an adlayer of Al(CH3) on Al-terminated θ-CuAl2(001), 1.46 nm² cell | optB88-vdW//rev-vdW-DF2 (remark: not checked against measurements) | mean formation energy per adsorbate (0.7 per nm², against Al(s), CH4(g) and H2(g)): 0.35 eV | mean formation energy per adsorbate (9.6 per nm², against Al(s), CH4(g) and H2(g)): 0.36 eV
N(CH3)2(ads) on CoSi(100), mixed Co–Si termination, 1.17 nm² cell | optB88-vdW//rev-vdW-DF2 (remark: not checked against measurements; the surface itself rearranges; a forced packing, past saturation) | mean formation energy per adsorbate (6.8 per nm², against CH4(g), NH3(g) and H2(g)): 2.10 eV
CHC(ads) on HfN(100), mixed Hf–N termination, 1.03 nm² cell | r2SCAN+rVV10//rev-vdW-DF2 (remark: not checked against measurements) | mean formation energy per adsorbate (2.9 per nm², against CH4(g) and H2(g)): 3.27 eV | mean formation energy per adsorbate (4.9 per nm², against CH4(g) and H2(g)): 3.36 eV | mean formation energy per adsorbate (5.8 per nm², against CH4(g) and H2(g)): 3.36 eV | mean formation energy per adsorbate (6.8 per nm², against CH4(g) and H2(g)): 3.38 eV
iridium adatoms on the (211) face of iridium, 1.09 nm² cell | RPBE//rev-vdW-DF2 (remark: not checked against measurements) | mean formation energy per adsorbate (0.9 per nm², against Ir(s)): 0.47 eV | mean formation energy per adsorbate (5.5 per nm², against Ir(s)): 0.03 eV | mean formation energy per adsorbate (11.0 per nm², against Ir(s)): 0.04 eV | mean formation energy per adsorbate (16.4 per nm², against Ir(s)): 0.03 eV | mean formation energy per adsorbate (18.3 per nm², against Ir(s)): 0.27 eV
an adlayer of acac on Si-terminated CoSi2(111), 1.49 nm² cell, acac: acetylacetonate | rev-vdW-DF2 (remark: not checked against measurements; the surface itself rearranges; the thin slab's top layer has slid) | mean formation energy per adsorbate (4.7 per nm², against CH4(g), H2O(g) and H2(g)): 4.74 eV | mean formation energy per adsorbate (5.4 per nm², against CH4(g), H2O(g) and H2(g)): 5.01 eV
C2H5 overlayer on Co(0001), 0.85 nm² cell | RPBE//rev-vdW-DF2 (remark: not checked against measurements; a forced packing, past saturation) | mean formation energy per adsorbate (10.6 per nm², against CH4(g) and H2(g)): 3.48 eV
layer of (CH3)3CN adsorbed on the silicon-terminated (10-11) face of hexagonal-phase MoSi2, 1.78 nm² cell | r2SCAN+rVV10//rev-vdW-DF2 (remark: not checked against measurements; the surface itself rearranges; may be far too high, as forms that rebuild the surface were set aside) | mean formation energy per adsorbate (4.5 per nm², against CH4(g), NH3(g) and H2(g)): 2.98 eV
F-covered Al3Ta(110) surface with Al termination (atomic F adlayer), 1.4 nm² cell | r2SCAN+rVV10//rev-vdW-DF2 (remark: not checked against measurements; the surface itself rearranges) | mean formation energy per adsorbate (10.8 per nm², against F2(g)): -4.57 eV
acac-covered Cu(111), 0.9 nm² cell, acac: acetylacetonate | r2SCAN+rVV10//rev-vdW-DF2 (remark: not checked against measurements) | mean formation energy per adsorbate (1.1 per nm², against CH4(g), H2O(g) and H2(g)): 5.29 eV | mean formation energy per adsorbate (2.2 per nm², against CH4(g), H2O(g) and H2(g)): 5.20 eV | mean formation energy per adsorbate (3.3 per nm², against CH4(g), H2O(g) and H2(g)): 5.33 eV | mean formation energy per adsorbate (4.4 per nm², against CH4(g), H2O(g) and H2(g)): 5.60 eV | mean formation energy per adsorbate (5.5 per nm², against CH4(g), H2O(g) and H2(g)): 6.19 eV
an adlayer of SiH on Si-terminated Mo3Si(110), 1.35 nm² cell | rev-vdW-DF2 (remark: not checked against measurements; at best metastable in rev-vdW-DF2) | mean formation energy per adsorbate (14.8 per nm², against SiH4(g) and H2(g)): -0.14 eV
SiF(ads) on NiSi(111), mixed Ni–Si termination, 1.16 nm² cell | optB88-vdW//rev-vdW-DF2 (remark: not checked against measurements; lies above a mixture of thinner and denser layers in rev-vdW-DF2) | mean formation energy per adsorbate (5.2 per nm², against HF(g), SiH4(g) and H2(g)): -1.54 eV
NH overlayer on Ru(0001), 1.02 nm² cell | RPBE//rev-vdW-DF2 | mean formation energy per adsorbate (1.0 per nm², against NH3(g) and H2(g)): -0.26 eV | mean formation energy per adsorbate (3.9 per nm², against NH3(g) and H2(g)): -0.18 eV | mean formation energy per adsorbate (5.9 per nm², against NH3(g) and H2(g)): -0.04 eV | mean formation energy per adsorbate (7.9 per nm², against NH3(g) and H2(g)): -0.01 eV | mean formation energy per adsorbate (9.8 per nm², against NH3(g) and H2(g)): 0.11 eV | mean formation energy per adsorbate (11.8 per nm², against NH3(g) and H2(g)): 0.28 eV
OH(ads) on Al3Sc(111), mixed Al–Sc termination, 1.16 nm² cell | optB88-vdW//rev-vdW-DF2 (remark: not checked against measurements) | mean formation energy per adsorbate (0.9 per nm², against H2O(g) and H2(g)): -1.59 eV | mean formation energy per adsorbate (3.4 per nm², against H2O(g) and H2(g)): -1.54 eV | mean formation energy per adsorbate (6.9 per nm², against H2O(g) and H2(g)): -1.53 eV | mean formation energy per adsorbate (10.3 per nm², against H2O(g) and H2(g)): -1.49 eV | mean formation energy per adsorbate (13.8 per nm², against H2O(g) and H2(g)): -1.44 eV
adlayer of HfCp on Si-terminated HfSi(210) (axes b < c < a), 1.07 nm² cell | optB88-vdW//rev-vdW-DF2 (remark: not checked against measurements; lies above a mixture of thinner and denser layers in rev-vdW-DF2) | mean formation energy per adsorbate (1.9 per nm², against Hf(s), CH4(g) and H2(g)): 4.35 eV
adlayer of (CH3)3CN on the Si-terminated (10-12) surface of NbSi2, 2.05 nm² cell | rev-vdW-DF2 (remark: not checked against measurements; the surface itself rearranges; may be far too high, as forms that rebuild the surface were set aside) | mean formation energy per adsorbate (4.4 per nm², against CH4(g), NH3(g) and H2(g)): 2.61 eV | mean formation energy per adsorbate (4.9 per nm², against CH4(g), NH3(g) and H2(g)): 3.13 eV
F adatom overlayer on Al/Ni-terminated NiAl(110), 0.94 nm² cell | rev-vdW-DF2 (remark: not checked against measurements; the surface itself rearranges; lies above a mixture of thinner and denser layers in rev-vdW-DF2; may be far too high, as forms that rebuild the surface were set aside) | mean formation energy per adsorbate (14.9 per nm², against F2(g)): -3.77 eV
an adlayer of CH3O on Mo(321), 1.11 nm² cell | RPBE//rev-vdW-DF2 (remark: a forced packing, past saturation) | mean formation energy per adsorbate (12.6 per nm², against CH4(g), H2O(g) and H2(g)): 1.38 eV
an adlayer of atomic Cl on N/Ti-terminated TiN(100), 1.07 nm² cell | RPBE//rev-vdW-DF2 (remark: not checked against measurements; at best metastable in rev-vdW-DF2; a forced packing, past saturation) | mean formation energy per adsorbate (12.1 per nm², against Cl2(g)): -0.98 eV
tetragonal WSi2(112) slab with Si termination and a SiF adsorbate layer, 1.24 nm² cell | RPBE//rev-vdW-DF2 (remark: not checked against measurements; the surface itself rearranges) | mean formation energy per adsorbate (4.8 per nm², against HF(g), SiH4(g) and H2(g)): -0.98 eV | mean formation energy per adsorbate (8.0 per nm², against HF(g), SiH4(g) and H2(g)): -0.90 eV | mean formation energy per adsorbate (11.3 per nm², against HF(g), SiH4(g) and H2(g)): -0.70 eV
Al adatom layer on the (111) face of nickel, 0.85 nm² cell | r2SCAN+rVV10//rev-vdW-DF2 (remark: not checked against measurements; lies above a mixture of thinner and denser layers in rev-vdW-DF2) | mean formation energy per adsorbate (4.7 per nm², against Al(s)): -0.64 eV | mean formation energy per adsorbate (7.1 per nm², against Al(s)): -0.78 eV
an adlayer of acac on Al/Rh-terminated RhAl(110), 1.01 nm² cell, acac: acetylacetonate | optB88-vdW//rev-vdW-DF2 (remark: not checked against measurements; the surface itself rearranges) | mean formation energy per adsorbate (4.9 per nm², against CH4(g), H2O(g) and H2(g)): 4.45 eV
an adlayer of SiH on Pt(111), 1.29 nm² cell | r2SCAN+rVV10//rev-vdW-DF2 (remark: the surface itself rearranges; at best metastable in rev-vdW-DF2; may be far too high, as forms that rebuild the surface were set aside) | mean formation energy per adsorbate (9.3 per nm², against SiH4(g) and H2(g)): -1.92 eV | mean formation energy per adsorbate (10.1 per nm², against SiH4(g) and H2(g)): -1.73 eV
atomic C overlayer on Si-terminated IrSi(011), with axes b < a < c, 1.57 nm² cell | RPBE//rev-vdW-DF2 (remark: not checked against measurements; the surface itself rearranges; lies above a mixture of thinner and denser layers in rev-vdW-DF2) | mean formation energy per adsorbate (7.6 per nm², against CH4(g) and H2(g)): 3.21 eV
CH3O adsorbate layer on the mixed Si–Ti termination of C54 TiSi2(131) (axis convention a < b < c), 1.11 nm² cell | optB88-vdW//rev-vdW-DF2 (remark: not checked against measurements) | mean formation energy per adsorbate (0.9 per nm², against CH4(g), H2O(g) and H2(g)): -0.78 eV | mean formation energy per adsorbate (2.7 per nm², against CH4(g), H2O(g) and H2(g)): -0.79 eV | mean formation energy per adsorbate (5.4 per nm², against CH4(g), H2O(g) and H2(g)): -0.45 eV | mean formation energy per adsorbate (6.3 per nm², against CH4(g), H2O(g) and H2(g)): -0.34 eV | mean formation energy per adsorbate (9.0 per nm², against CH4(g), H2O(g) and H2(g)): -0.12 eV | mean formation energy per adsorbate (10.0 per nm², against CH4(g), H2O(g) and H2(g)): 0.06 eV